DFT results

We ran PBEsol0 on ScVP2O8 (C2/m) and found that its calculated ε(lowest unoccupied) − ε(highest occupied) is 4.040 eV and its maximum spin magnetic moment on a single atom is 1.633 μ_B.

When the $\mathrm{Fe_{Mn}}$ (q = 0) defect (next to 4 Fe and 8 Mn) in CrMn$_{5}$Fe$_{2}$ (#139) (32-atom cell, μ$_{i}$ = μ$_{i}$(pure element)) is calculated with PBEsol (remark: doubtful), the formation enthalpy is 0.39 eV.

When a (100)-oriented AgSbSe$_{3}$ surface (#12) (film 13.6 angstroms in thickness) is calculated with MS1, the near-Fermi-level density of states (DOS, window half-width ≈ 0.2 eV) is 0.510 states/eV per atom.

When a (100) surface slab of BaRhPdSb$_{2}$ (approximately 9 Å thick, indexed in the ordered unit cell, with Ni on the outermost Rh sites) is calculated with mBEEF, the work function φ is 3.93 eV.

We ran HSEsol on the $\mathrm{V_{F}}$ (q = 0) defect (site 2 of 2) in CaIrO3-type sodium nickel trifluoride (supercell of 30 atoms) (remark: not the ground state) and found that its calculated largest E$_{g}$ near the Fermi energy is 2.288 eV, its calculated ε(lowest unoccupied) − ε(highest occupied) is 2.288 eV, its total spin moment per cell is 11 μ_B and its maximum spin magnetic moment on a single atom is 1.781 μ_B.

When a (010)-oriented double perovskite La$_{2}$ZnPtO$_{6}$ surface (film 8.6 angstroms in thickness) is calculated with r²SCAN+D3(BJ), the calculated band gap is 0.68 eV.

When RaCd2P2 (P-3m1) is calculated with r²SCAN+SOC, the directionally averaged hole effective mass (harmonic mean) is 0.194 m₀.

When NiZn6 (Cmcm) is calculated with PBEsol, the near-Fermi-level density of states (DOS, window half-width ≈ 0.4 eV) is 0.270 states/eV per atom.

When a (110) surface slab of Bi$_{3}$SbS$_{6}$ (~8 Å thick, indexed on the ordered crystal's axes) is calculated with HSEsol, the E$_{vac}$ − E$_{VBM}$ is 5.55 eV.

When the (100) surface of YNiO3 (Pnma) (8.2 Å film) is calculated with HSE06, the electron affinity is 5.49 eV.

We ran r²SCAN+SOC on a (0001)-oriented Ti$_{2}$Pt$_{3}$Zn$_{2}$ surface (#166) (film 6.6 angstroms in thickness) and found that its near-Fermi-level density of states (DOS, window half-width ≈ 0.2 eV) is 0.527 states/eV per atom.

We ran r²SCAN on a (101)-oriented Nb$_{2}$MoGa$_{2}$ surface (#127) (film 6.2 angstroms in thickness) and found that its surface energy per unit area is 2.37 J m-2.